Calculated properties

Formula & System & Functional & Remark & Result \\
\hline
7-layer stack of BN in Ab Bc Ca Ab Bc Ca Ab stacking & stacking written from the bottom layer up, anion sites capitalized & rev-vdW-DF2 & not checked against measurements & out-of-plane distance between the interfacial atomic planes of layers 1 and 2 from the bottom 3.272 angstrom; out-of-plane distance between the interfacial atomic planes of layers 2 and 3 from the bottom 3.261 angstrom; out-of-plane distance between the interfacial atomic planes of layers 3 and 4 from the bottom 3.260 angstrom; out-of-plane distance between the interfacial atomic planes of layers 4 and 5 from the bottom 3.260 angstrom; out-of-plane distance between the interfacial atomic planes of layers 5 and 6 from the bottom 3.261 angstrom; out-of-plane distance between the interfacial atomic planes of layers 6 and 7 from the bottom 3.272 angstrom \\
5-layer stack of WSe2 in AbA BcB CaC BcB AbA stacking & stacking written from the bottom layer up, anion sites capitalized & r²SCAN+rVV10 & - & out-of-plane distance between the interfacial atomic planes of layers 1 and 2 from the bottom 3.278 angstrom; out-of-plane distance between the interfacial atomic planes of layers 2 and 3 from the bottom 3.270 angstrom; out-of-plane distance between the interfacial atomic planes of layers 3 and 4 from the bottom 3.270 angstrom; out-of-plane distance between the interfacial atomic planes of layers 4 and 5 from the bottom 3.278 angstrom \\
multilayer MoS2 (N = 4) with an AbA–CaC–AcA–CbC stacking arrangement & stacking written from the bottom layer up, anion sites capitalized & optB86b-vdW & not checked against measurements & out-of-plane distance between the interfacial atomic planes of layers 1 and 2 from the bottom 3.037 angstrom; out-of-plane distance between the interfacial atomic planes of layers 2 and 3 from the bottom 3.058 angstrom; out-of-plane distance between the interfacial atomic planes of layers 3 and 4 from the bottom 3.037 angstrom \\
5-layer stack of WS2 in AbA BaB CbC BcB CbC stacking & stacking written from the bottom layer up, anion sites capitalized & rev-vdW-DF2 & not checked against measurements & out-of-plane distance between the interfacial atomic planes of layers 1 and 2 from the bottom 3.056 angstrom; out-of-plane distance between the interfacial atomic planes of layers 2 and 3 from the bottom 3.050 angstrom; out-of-plane distance between the interfacial atomic planes of layers 3 and 4 from the bottom 3.055 angstrom; out-of-plane distance between the interfacial atomic planes of layers 4 and 5 from the bottom 3.056 angstrom \\